Relaxed structures from a DFT study of these cases:
- N on O's site with added H near the interface of amorphous HfO2 on amorphous In3GaZn2O8
- N on O's site near the interface of amorphous HfO2 on amorphous In3GaZn2O8

They can include metastable forms and reference structures, such as a clean host or a free molecule. Learned potentials proposed many of the starting structures, and made any amorphous part.

A periodic cell (Ga10HHf40In30NO159Zn20, charge +1, net moment 1 μB), relaxed in HSE06:
261
Lattice="11 0 0 0 11 0 0 0 26.6804" pbc="T T T"
O 4.354 5.792 0.32
In 1.717 9.245 0.259
O 5.042 0.032 0.528
Ga 0.834 4.075 0.747
O 3.479 8.299 0.716
In 9.646 1.821 0.94
O 10.512 5.397 0.913
Zn 5.053 1.886 1.101
O 0.415 7.786 1.115
O 7.034 5.323 1.42
Zn 6.907 7.408 1.411
O 7.429 9.673 1.468
O 8.863 7.366 1.577
In 9.616 9.408 1.783
In 1.911 0.937 1.919
O 0.613 2.588 1.917
O 0.702 10.213 1.902
O 1.945 5.075 1.95
In 4.84 9.533 1.958
In 3.652 6.542 2.085
Zn 7.208 0.417 2.28
In 8.901 5.274 2.335
O 3.561 2.147 2.449
Zn 5.919 4.14 2.4
Ga 0.733 6.461 2.398
O 9.238 0.419 2.474
O 6.447 2.294 2.482
O 9.182 3.215 2.758
O 5.373 7.641 2.75
O 3.102 10.412 2.946
Zn 3.015 3.829 3.242
O 2.116 7.358 3.277
O 4.598 5.049 3.424
O 5.749 10.718 3.552
O 10.494 5.975 3.652
In 1.521 9.249 3.704
Zn 4.182 0.849 3.878
Zn 7.764 2.445 3.921
O 10.25 9.107 3.891
In 0.001 3.34 3.989
O 7.903 5.637 4.226
O 0.652 1.278 4.345
In 9.93 0.124 4.516
In 5.738 6.589 4.624
In 9.21 7.396 4.633
O 1.837 3.998 4.731
O 7.987 0.671 4.899
O 7.251 8.094 4.887
In 6.59 9.932 5.31
O 3.463 1.296 5.561
O 7.037 3.096 5.631
O 9.783 3.659 5.629
O 3.806 6.92 5.709
Ga 8.079 4.646 5.819
O 1.804 9.297 5.776
In 2.567 5.268 6.178
In 1.508 1.062 6.284
O 6.295 5.497 6.286
O 4.726 9.699 6.381
O 9.875 7.867 6.537
O 10.589 0.023 6.559
Ga 3.315 8.478 6.552
Zn 5.472 3.584 6.818
In 7.61 1.431 6.858
Ga 4.256 0.402 6.981
Zn 0.23 9.17 6.966
O 7.421 10.377 7.189
O 5.579 1.583 7.438
O 3.796 4.239 7.439
O 8.776 5.237 7.471
O 0.989 5.461 7.471
In 10.551 3.92 7.64
O 2.707 0.243 7.937
O 0.795 2.205 7.945
Ga 9.137 6.976 7.915
O 9.009 2.289 8.049
Zn 6.274 6.081 8.064
O 2.801 8.093 8.306
In 10.233 0.596 8.613
O 7.518 7.506 8.695
O 6.273 4.133 8.758
Zn 1.421 6.682 8.944
O 0.386 9.745 8.889
In 6.993 9.585 9.03
O 10.398 6.993 9.27
Zn 2.031 1.972 9.428
Zn 5.46 1.387 9.456
In 4.252 4.431 9.477
In 2.503 9.802 9.534
In 7.994 3.47 9.643
O 5.112 10.46 9.571
O 5.201 6.427 9.701
O 8.936 10.08 9.746
O 9.961 4.199 9.831
O 3.925 2.438 9.89
O 7.259 1.576 10.028
O 2.622 5.604 10.225
Ga 10.441 8.782 10.266
O 10.297 1.26 10.574
O 1.331 7.984 10.738
O 2.227 0.447 10.752
Ga 9.796 5.886 10.766
In 6.911 6.991 10.879
In 3.694 7.241 10.896
O 6.595 8.982 11.108
O 1.529 2.941 11.209
O 7.971 5.248 11.21
In 8.464 0.507 11.339
O 9.118 7.627 11.265
O 3.557 9.164 11.459
Ga 5.169 10.098 11.53
Zn 0.658 0.379 11.833
In 10.499 3.056 11.771
In 3.522 1.871 11.931
O 10.736 9.644 12.038
O 3.979 3.992 12.128
In 1.997 4.748 12.093
O 5.391 0.835 12.247
O 10.845 5.253 12.17
N 8.439 2.502 12.287
O 5.21 6.71 12.437
H 7.677 2.961 12.798
In 1.263 8.31 12.813
In 9.044 8.666 13.066
O 7.972 10.458 13.052
O 10.808 1.447 13.216
Ga 4.927 5.049 13.23
Zn 7.995 5.233 13.211
O 2.245 6.46 13.378
O 2.635 0.97 13.585
O 5.223 9.765 13.639
O 6.463 4.199 13.733
O 1.188 3.864 13.94
O 7.684 7.247 13.869
O 10.613 7.531 13.917
Zn 5.839 7.927 13.917
Hf 6.353 0.359 14.21
Zn 3.405 10.326 14.339
O 9.329 4.6 14.423
Hf 0.113 5.618 14.409
O 2.257 8.744 14.635
Hf 1.216 1.985 14.714
Zn 9.817 0.701 14.802
O 4.331 5.291 14.975
O 5.262 1.95 15.062
O 8.068 0.45 15.375
Hf 3.128 6.966 15.365
O 0.525 10.929 15.411
Zn 8.362 6.761 15.643
O 4.917 7.942 15.642
O 10.484 2.408 15.726
Hf 5.873 3.907 15.742
O 1.548 5.83 15.936
O 5.828 10.755 16.142
O 2.505 2.412 16.226
O 10.074 5.987 16.27
O 3.135 10.739 16.285
O 7.537 2.829 16.355
Hf 9.313 3.881 16.431
O 6.979 5.473 16.375
Hf 1.408 9.738 16.708
Hf 4.356 1.255 16.816
O 7.676 8.021 16.967
Hf 5.805 8.94 17.177
Hf 7.803 0.952 17.314
O 4.747 3.41 17.318
O 2.505 7.845 17.259
O 10.817 8.317 17.396
O 0.135 4.122 17.628
Hf 0.668 6.45 17.704
O 9.482 10.716 17.66
Hf 2.006 3.337 17.912
O 8.646 4.667 18.202
O 5.956 1.277 18.294
O 9.24 2.092 18.27
Hf 9.048 8.841 18.334
Hf 7.082 6.013 18.354
O 5.34 7.393 18.414
O 4.507 9.887 18.519
O 7.221 10.033 18.495
O 1.306 10.689 18.482
O 3.382 1.925 18.663
O 2.2 5.177 18.745
O 0.911 2.141 19.127
Hf 10.493 0.584 19.239
Hf 5.256 2.998 19.441
Hf 10.048 3.693 19.448
O 6 4.817 19.353
Hf 3.651 8.15 19.41
O 10.695 5.893 19.519
O 8.354 7.209 19.462
O 1.525 7.722 19.735
O 10.03 9.51 19.988
Hf 5.904 10.697 20.016
Hf 2.513 0.696 20.076
O 6.841 2.437 20.499
O 4.528 1.042 20.706
O 9.843 1.956 20.714
O 8.709 4.528 20.727
Hf 1.544 5.786 20.659
O 3.644 6.568 20.671
O 2.729 9.725 20.734
O 5.08 9.03 20.899
O 0.656 0.2 21
O 0.492 4.006 21.039
Hf 9.309 6.366 21.135
O 4.327 3.693 21.156
Hf 0.723 9.09 21.186
O 7.332 10.638 21.364
O 2.318 1.939 21.707
O 0.121 6.996 21.879
Hf 7.489 3.491 21.988
Hf 0.338 2.157 22.079
O 8.045 7.624 22.083
Hf 4.411 5.494 22.241
O 6.427 5.216 22.395
O 2.272 5.642 22.548
Hf 3.913 9.149 22.596
Hf 4.166 2.154 22.652
Hf 8.223 9.536 22.655
O 1.974 8.573 22.815
O 10.238 9.414 22.786
O 4.223 0.044 23.113
O 8.883 5.387 23.073
O 6.204 2.363 23.253
O 8.896 2.636 23.273
O 4.808 7.385 23.273
O 4.049 4.05 23.642
O 0.612 0.686 23.716
O 0.432 3.256 23.817
Hf 7.284 6.596 23.797
Hf 1.361 6.88 23.827
O 8.63 10.924 24.239
O 7.305 8.654 24.259
Hf 9.725 4.225 24.545
O 3.217 1.827 24.557
Hf 7.548 1.709 24.668
Hf 10.525 10.259 24.679
O 3.754 9.213 24.841
O 6.147 0.202 24.941
O 10.949 5.92 24.91
O 5.773 5.817 24.994
O 2.821 6.32 25.049
O 0.599 8.516 25.235
Hf 4.139 0.125 25.26
Hf 1.181 1.911 25.255
O 8.048 3.512 25.483
O 8.43 6.251 25.482
Hf 3.853 4.353 25.606
Hf 4.507 7.406 25.579
Hf 7.312 9.901 26.068
O 10.861 0.578 26.187
O 10.604 3.129 26.207
O 9.313 9.16 26.215
O 2.172 3.515 26.28
Zn 6.773 4.7 26.295
O 5.267 3.212 26.421
Hf 10.039 7.118 26.359
O 2.388 0.297 26.507
O 6.055 8.318 26.547
O 7.964 0.965 26.622

A periodic cell (Ga10HHf40In30NO159Zn20, charge +1, net moment 1 μB), relaxed in HSE06:
261
Lattice="11 0 0 0 11 0 0 0 26.6804" pbc="T T T"
O 4.35 5.787 0.327
In 1.716 9.243 0.261
O 5.053 0.023 0.526
Ga 0.832 4.074 0.749
O 3.474 8.29 0.719
In 9.644 1.82 0.937
O 10.509 5.394 0.914
Zn 5.046 1.878 1.095
O 0.408 7.784 1.123
O 7.028 5.315 1.422
Zn 6.902 7.397 1.413
O 7.421 9.667 1.471
O 8.856 7.356 1.581
In 9.605 9.398 1.775
In 1.898 0.941 1.919
O 0.603 2.59 1.915
O 0.69 10.216 1.893
O 1.941 5.072 1.954
In 4.844 9.521 1.954
In 3.644 6.536 2.093
Zn 7.2 0.413 2.28
In 8.893 5.268 2.334
O 3.554 2.147 2.441
Zn 5.899 4.133 2.386
Ga 0.723 6.452 2.401
O 9.229 0.412 2.46
O 6.434 2.287 2.48
O 9.175 3.212 2.759
O 5.368 7.63 2.753
O 3.099 10.407 2.921
Zn 3.005 3.823 3.246
O 2.103 7.353 3.281
O 4.591 5.039 3.428
O 5.745 10.707 3.555
O 10.488 5.951 3.657
In 1.511 9.25 3.676
Zn 4.182 0.842 3.854
Zn 7.75 2.458 3.912
O 10.238 9.093 3.878
In 10.983 3.342 3.998
O 7.896 5.628 4.234
O 0.639 1.272 4.312
In 9.919 0.116 4.483
In 5.731 6.582 4.631
In 9.201 7.385 4.629
O 1.823 3.99 4.731
O 7.977 0.67 4.879
O 7.246 8.09 4.879
In 6.59 9.924 5.316
O 3.436 1.275 5.531
O 7.014 3.109 5.618
O 9.755 3.606 5.651
O 3.786 6.913 5.677
O 1.799 9.341 5.741
Ga 8.063 4.648 5.831
In 1.489 1.029 6.243
In 2.545 5.268 6.178
O 6.29 5.523 6.317
O 4.715 9.684 6.368
O 9.871 7.839 6.533
Ga 3.293 8.473 6.508
O 10.573 10.994 6.514
In 7.609 1.437 6.814
Zn 5.459 3.62 6.816
Ga 4.232 0.383 6.939
Zn 0.236 9.133 6.938
O 7.407 10.384 7.201
O 5.562 1.577 7.362
O 3.773 4.249 7.446
O 8.771 5.218 7.476
O 0.965 5.466 7.46
In 10.546 3.912 7.648
O 2.71 0.246 7.949
O 0.777 2.182 7.894
Ga 9.139 6.955 7.922
O 8.925 2.228 8.137
Zn 6.27 6.081 8.124
O 2.734 8.1 8.23
In 10.229 0.552 8.548
O 6.245 4.111 8.735
O 7.528 7.491 8.709
O 0.354 9.717 8.848
Zn 1.423 6.688 8.938
In 7.013 9.543 9.048
Zn 5.461 1.42 9.311
Zn 2.088 1.892 9.319
O 10.384 6.981 9.29
In 4.226 4.472 9.49
In 2.465 9.737 9.54
O 5.196 10.512 9.603
In 7.963 3.496 9.678
O 9.988 4.199 9.787
O 5.218 6.411 9.805
O 8.922 10.107 9.759
O 3.94 2.455 9.861
O 2.602 5.664 10.218
O 7.089 1.7 10.313
Ga 10.423 8.769 10.265
O 10.443 1.188 10.484
O 2.279 0.437 10.736
O 1.28 8.07 10.722
Ga 9.772 5.872 10.789
In 6.942 6.953 11.005
O 1.603 2.994 11.143
In 3.727 7.171 11.126
O 6.617 8.964 11.136
O 7.976 5.167 11.173
In 8.591 0.571 11.332
O 9.098 7.612 11.3
O 3.584 9.162 11.4
Ga 5.193 10.079 11.504
H 6.098 1.448 11.551
In 10.59 3.007 11.604
Zn 0.718 0.332 11.816
In 3.441 1.976 11.879
O 3.988 4.085 12.108
In 1.979 4.812 12.094
O 10.695 9.666 12.051
O 5.461 0.982 12.177
O 10.854 5.266 12.174
N 8.632 2.519 12.275
O 5.342 6.751 12.534
In 1.254 8.32 12.799
Zn 8.023 4.156 13.026
O 7.964 10.587 13.034
O 2.574 6.619 13.132
In 9.041 8.74 13.079
O 10.909 1.426 13.182
Ga 4.892 5.117 13.299
O 2.695 1.07 13.576
O 5.186 9.938 13.558
O 6.326 4.16 13.829
O 1.209 3.949 13.937
O 10.65 7.507 13.876
Zn 5.836 8.101 13.935
O 7.665 7.666 14.075
Hf 6.429 0.418 14.29
Zn 3.375 10.398 14.337
Hf 10.958 5.602 14.403
O 9.143 4.718 14.496
O 2.229 8.799 14.612
Zn 9.842 0.755 14.746
Hf 1.223 2.054 14.698
O 4.278 5.335 15.041
O 5.254 1.933 15.118
O 0.544 0.005 15.444
O 8.132 0.448 15.419
Hf 3.13 7.043 15.354
O 10.455 2.501 15.627
Zn 8.271 6.688 15.569
O 4.893 8.039 15.639
Hf 5.82 3.921 15.801
O 1.481 5.953 15.809
O 2.49 2.387 16.244
O 5.884 10.744 16.154
O 10.028 5.983 16.307
O 3.153 10.72 16.291
O 7.5 2.825 16.39
O 6.938 5.461 16.431
Hf 9.269 3.894 16.472
Hf 1.393 9.762 16.715
Hf 4.356 1.221 16.857
O 7.665 7.949 17.063
O 2.506 7.856 17.248
Hf 5.836 8.928 17.203
Hf 7.824 0.951 17.35
O 4.658 3.413 17.363
O 10.829 8.323 17.395
O 0.169 4.123 17.608
Hf 0.664 6.438 17.657
O 9.501 10.711 17.689
Hf 2.052 3.333 17.928
O 9.28 2.108 18.243
O 8.652 4.671 18.245
O 5.965 1.282 18.312
Hf 9.063 8.827 18.346
Hf 7.096 6.036 18.384
O 5.326 7.394 18.427
O 4.527 9.902 18.524
O 7.243 10.045 18.512
O 1.321 10.692 18.498
O 3.387 1.887 18.685
O 2.208 5.205 18.713
O 0.928 2.153 19.14
Hf 10.515 0.586 19.249
O 6 4.819 19.359
Hf 3.653 8.164 19.416
Hf 5.261 3.004 19.46
Hf 10.088 3.703 19.451
O 10.713 5.899 19.514
O 8.373 7.215 19.509
O 1.54 7.743 19.752
O 10.045 9.508 20.002
Hf 5.915 10.705 20.032
Hf 2.523 0.694 20.109
O 6.855 2.445 20.507
Hf 1.558 5.802 20.642
O 4.543 1.047 20.731
O 9.857 1.964 20.708
O 8.746 4.518 20.747
O 3.655 6.573 20.667
O 2.742 9.731 20.755
O 5.089 9.036 20.907
O 0.661 0.205 21.017
O 0.517 4.013 21.04
O 4.321 3.694 21.16
Hf 9.326 6.362 21.151
Hf 0.73 9.092 21.198
O 7.343 10.642 21.378
O 2.325 1.941 21.73
O 0.134 6.998 21.884
Hf 7.506 3.498 21.995
Hf 0.343 2.164 22.087
O 8.059 7.618 22.105
Hf 4.415 5.498 22.24
O 6.431 5.217 22.395
O 2.28 5.65 22.541
Hf 3.92 9.149 22.606
Hf 4.176 2.159 22.666
Hf 8.229 9.531 22.666
O 1.982 8.574 22.829
O 10.243 9.41 22.798
O 4.22 0.045 23.124
O 8.879 5.38 23.087
O 6.214 2.368 23.258
O 8.912 2.63 23.277
O 4.815 7.382 23.277
O 4.054 4.055 23.644
O 0.614 0.688 23.723
O 0.444 3.261 23.822
Hf 7.282 6.595 23.805
Hf 1.365 6.876 23.825
O 8.635 10.921 24.245
O 7.299 8.655 24.267
O 3.228 1.834 24.571
Hf 9.732 4.221 24.55
Hf 7.555 1.706 24.669
Hf 10.528 10.259 24.686
O 3.76 9.209 24.847
O 6.149 0.203 24.939
O 10.948 5.921 24.911
O 5.771 5.812 25.001
O 2.822 6.314 25.049
O 0.599 8.514 25.242
Hf 4.141 0.123 25.265
Hf 1.186 1.91 25.26
O 8.053 3.508 25.486
O 8.426 6.253 25.491
Hf 3.855 4.349 25.609
Hf 4.504 7.4 25.586
Hf 7.305 9.9 26.072
O 10.864 0.579 26.193
O 10.606 3.127 26.206
O 9.309 9.157 26.219
O 2.173 3.515 26.287
Zn 6.776 4.695 26.295
O 5.27 3.212 26.427
Hf 10.04 7.115 26.36
O 2.389 0.295 26.506
O 7.962 0.962 26.623
O 6.05 8.313 26.553

A periodic cell (Ga10HHf40In30NO159Zn20), relaxed in HSE06:
261
Lattice="11 0 0 0 11 0 0 0 26.6804" pbc="T T T"
O 4.338 5.78 0.326
In 1.71 9.24 0.266
O 5.035 0.035 0.526
O 3.471 8.287 0.711
Ga 0.827 4.075 0.755
O 10.499 5.391 0.924
In 9.64 1.824 0.96
Zn 5.058 1.891 1.102
O 0.404 7.781 1.116
O 7.027 5.316 1.432
Zn 6.898 7.405 1.427
O 7.423 9.672 1.466
O 8.852 7.357 1.571
In 9.6 9.401 1.796
In 1.894 0.943 1.914
O 0.591 2.587 1.913
In 4.838 9.521 1.948
O 0.684 10.216 1.892
O 1.933 5.066 1.967
In 3.651 6.528 2.102
Zn 7.208 0.425 2.28
O 3.546 2.161 2.419
Zn 5.925 4.138 2.433
In 8.888 5.274 2.362
Ga 0.724 6.459 2.403
O 9.223 0.414 2.484
O 6.434 2.294 2.515
O 9.162 3.214 2.792
O 5.365 7.631 2.754
O 3.093 10.412 2.911
Zn 3.009 3.82 3.273
O 2.108 7.367 3.259
O 4.595 5.038 3.441
O 5.749 10.717 3.525
O 10.486 5.979 3.661
In 1.508 9.257 3.691
Zn 4.19 0.852 3.827
O 10.234 9.105 3.888
Zn 7.741 2.445 3.987
In 10.979 3.361 4.019
O 0.613 1.296 4.327
O 7.891 5.619 4.259
In 9.904 0.12 4.534
In 5.748 6.575 4.658
In 9.213 7.391 4.675
O 1.832 3.995 4.758
O 7.253 8.096 4.836
O 7.974 0.685 4.945
In 6.59 9.931 5.288
O 3.419 1.332 5.472
O 7.062 3.09 5.714
O 9.797 3.692 5.674
O 3.806 6.897 5.668
O 1.803 9.28 5.739
Ga 8.08 4.653 5.88
In 2.579 5.257 6.223
In 1.482 1.132 6.259
O 4.687 9.711 6.28
O 6.304 5.524 6.357
O 10.606 0.021 6.546
Ga 3.314 8.459 6.503
O 9.876 7.9 6.56
Ga 4.205 0.407 6.864
Zn 5.49 3.589 6.871
In 7.584 1.384 6.981
Zn 0.285 9.161 6.986
O 7.4 10.312 7.156
O 5.518 1.556 7.38
O 3.818 4.255 7.491
O 8.783 5.294 7.499
O 1.009 5.49 7.501
In 10.552 3.968 7.694
O 2.697 0.304 7.882
O 0.804 2.24 7.94
Ga 9.12 7.042 7.959
O 9.016 2.297 8.116
Zn 6.333 6.076 8.167
O 2.808 8.095 8.24
In 10.294 0.563 8.588
O 7.513 7.568 8.748
O 6.304 4.066 8.795
O 0.503 9.761 8.866
Zn 1.468 6.716 8.98
In 7.008 9.719 9.079
O 10.399 7.002 9.288
Zn 5.349 1.269 9.39
Zn 2.093 1.939 9.38
In 4.288 4.459 9.538
In 2.635 9.8 9.501
O 7.204 0.916 9.596
O 4.862 10.339 9.593
In 7.993 3.391 9.719
O 9.079 9.993 9.72
O 10.019 4.218 9.834
O 5.256 6.411 9.825
O 3.966 2.451 9.89
O 2.652 5.638 10.257
Ga 10.528 8.789 10.266
O 10.388 1.214 10.537
O 2.298 0.444 10.742
O 1.317 7.993 10.711
Ga 9.806 5.923 10.791
In 7.004 7.096 10.967
In 3.764 7.179 11.116
O 6.608 9.1 11.128
In 8.489 0.501 11.206
O 1.607 2.951 11.204
O 8.013 5.327 11.163
O 9.185 7.685 11.337
Ga 5.112 10.121 11.548
In 10.542 3.022 11.61
O 3.52 9.122 11.627
N 8.222 2.627 11.714
Zn 0.743 0.404 11.855
In 3.543 1.914 11.925
H 7.264 2.514 12.057
O 4.037 4.054 12.118
In 2.019 4.767 12.113
O 10.837 9.692 12.101
O 5.419 0.884 12.216
O 10.848 5.208 12.189
O 5.394 6.756 12.53
In 1.368 8.344 12.781
Zn 8.12 4.32 12.9
O 8.066 10.655 13.031
In 9.159 8.788 13.108
O 10.808 1.556 13.163
O 2.57 6.572 13.201
Ga 4.989 5.096 13.255
O 2.61 1.003 13.566
O 5.212 9.851 13.671
O 6.431 4.117 13.77
O 10.737 7.503 13.87
O 1.248 3.941 13.974
Zn 5.888 8.041 13.974
O 7.746 7.714 14.083
Hf 6.383 0.393 14.214
Zn 3.387 10.372 14.339
O 9.226 4.625 14.435
Hf 0.012 5.602 14.397
Zn 9.798 0.748 14.703
Hf 1.204 2.042 14.697
O 2.253 8.77 14.677
O 4.349 5.304 14.998
O 5.241 1.928 15.079
Hf 3.154 6.993 15.348
O 8.092 0.443 15.395
O 0.506 10.964 15.386
Zn 8.31 6.723 15.577
O 10.459 2.448 15.679
Hf 5.855 3.9 15.75
O 4.913 7.978 15.671
O 1.515 5.915 15.857
O 2.482 2.403 16.232
O 5.875 10.769 16.183
O 10.035 5.969 16.269
O 3.133 10.744 16.291
O 7.513 2.809 16.375
Hf 9.274 3.88 16.446
O 6.982 5.447 16.386
Hf 1.391 9.75 16.669
Hf 4.367 1.234 16.84
O 7.655 7.944 17.063
Hf 5.824 8.939 17.203
Hf 7.802 0.928 17.319
O 4.716 3.393 17.329
O 2.514 7.844 17.284
O 10.817 8.309 17.384
O 0.145 4.122 17.612
Hf 0.667 6.441 17.669
O 9.483 10.697 17.671
Hf 2.018 3.328 17.917
O 8.644 4.661 18.226
O 5.961 1.276 18.323
O 9.257 2.087 18.255
Hf 9.054 8.82 18.342
Hf 7.091 6.029 18.351
O 5.323 7.395 18.43
O 4.509 9.898 18.529
O 7.234 10.029 18.522
O 1.303 10.687 18.47
O 3.381 1.91 18.676
O 2.198 5.188 18.724
O 0.912 2.141 19.131
Hf 10.499 0.575 19.232
O 5.99 4.822 19.337
Hf 5.258 3.005 19.444
Hf 10.06 3.687 19.444
Hf 3.625 8.152 19.382
O 10.697 5.887 19.514
O 8.36 7.199 19.498
O 1.508 7.726 19.746
O 10.03 9.501 19.997
Hf 5.907 10.701 20.032
Hf 2.513 0.686 20.08
O 6.836 2.452 20.517
Hf 1.54 5.79 20.645
O 4.527 1.041 20.722
O 9.847 1.95 20.71
O 8.727 4.51 20.741
O 3.632 6.576 20.663
O 2.727 9.719 20.735
O 5.085 9.039 20.911
O 0.656 0.195 21.001
O 0.5 4.002 21.037
Hf 9.31 6.354 21.142
O 4.311 3.695 21.151
Hf 0.719 9.086 21.191
O 7.335 10.647 21.384
O 2.315 1.932 21.712
O 0.116 6.991 21.887
Hf 7.491 3.499 22.004
Hf 0.336 2.154 22.078
O 8.052 7.617 22.102
Hf 4.399 5.498 22.229
O 6.416 5.219 22.393
O 2.265 5.644 22.542
Hf 3.913 9.145 22.593
Hf 4.162 2.155 22.653
Hf 8.22 9.531 22.666
O 1.972 8.569 22.82
O 10.234 9.413 22.797
O 4.212 0.043 23.118
O 8.862 5.37 23.082
O 6.198 2.366 23.263
O 8.893 2.625 23.285
O 4.804 7.378 23.273
O 4.042 4.055 23.637
O 0.606 0.685 23.72
O 0.427 3.256 23.817
Hf 7.27 6.593 23.802
Hf 1.353 6.877 23.825
O 7.29 8.652 24.265
O 8.623 10.918 24.252
O 3.213 1.833 24.561
Hf 9.719 4.22 24.553
Hf 7.54 1.709 24.678
Hf 10.52 10.258 24.689
O 3.757 9.21 24.843
O 6.142 0.2 24.944
O 10.939 5.919 24.912
O 5.763 5.813 25.004
O 2.814 6.316 25.045
O 0.595 8.516 25.238
Hf 4.131 0.125 25.261
Hf 1.172 1.912 25.258
O 8.04 3.514 25.489
O 8.418 6.252 25.485
Hf 3.85 4.345 25.604
Hf 4.495 7.401 25.587
Hf 7.304 9.898 26.072
O 10.85 0.583 26.19
O 10.595 3.129 26.208
O 9.306 9.156 26.217
O 2.163 3.519 26.281
Zn 6.765 4.699 26.307
O 5.27 3.2 26.405
Hf 10.027 7.114 26.366
O 2.375 0.294 26.498
O 7.955 0.97 26.634
O 6.046 8.314 26.554
